Calculated properties

With r2SCAN meta-GGA, we obtain for the (110) surface of HfFeRhAl (F-43m) (4.3 Å film) (remark: doubtful: it includes the strain energy of another functional's geometry) a specific surface energy of 2.07 J/m^2.